{"formula": "amorphous SiO2 with an OH coverage of 4.1 nm⁻²", "case": "etch step (*O)2SiF2 + HF(g) → (*O)SiF3 + *OH (HF breaking the Si-O back bond), 1.45 nm² cell, Si site starting with 1.58 and 1.58 Å bonds to F and 1.59 and 1.61 Å bonds to O", "xc": "r2SCAN+rVV10", "remark": "this method missed its lab check on barriers; one patch of a glass that a learned potential made; one site of one small amorphous model; the surface is metastable, as it has a lower form", "energy barrier from the adsorbed state [eV]": 1.06}
{"formula": "amorphous ZnSnO3", "case": "reaction Zn-O + H2O → Zn-OH + H-O of one molecule with one Zn-O bond, at one 2.06 Å bond picked as typical, with the attacked Zn bonded to 5 O, and the leaving O to 2 Sn and 2 Zn at angles of 104°, 109° and 110° to the bond", "xc": "PBE0-D3(BJ) on r2SCAN+rVV10 geometries", "remark": "barely checked against measurements; a learned potential made the glass; other bonds change too; probably about 0.2 eV too low, to judge by coupled cluster on molecules; the search is unsure in glasses with a metal; the highest of 2 saddles; the H passes by way of another atom; a higher saddle may lie on the way", "activation energy Ea from the lowest-energy pre-reaction state at the bond [eV]": 0.38}
{"formula": "clean Si(001)-2x1", "case": "reaction PH2C(CH3)3(g) → PHC(CH3)3* + H* (dissociative adsorption) at neighbouring atoms of two dimers in one row (bare Si and bare Si), 2.36 nm² surface cell", "xc": "r2SCAN+rVV10", "remark": "this method missed its lab check on barriers; the path was followed in a higher electronic state", "energy barrier measured from the adsorbed state [eV]": 0.67}
{"formula": "otherwise H-covered 3C-SiC(001)-2×1", "case": "reaction C2H4(g) → C2H4* (addition to dangling bonds; one C atom bonds to the bare site) at a bare Si atom, with an H-terminated Si neighbour, 1.52 nm² supercell", "xc": "rev-vdW-DF2//r2SCAN+rVV10", "remark": "r2SCAN+rVV10 missed its lab check on barriers", "energy barrier measured from the adsorbed state [eV]": 0.04, "transition state energy with respect to the isolated reactants [eV]": -0.15, "activation energy for the back reaction [eV]": 0.49, "overall reaction barrier, maximum energy rise from any state to a subsequent state [eV]": 0.04}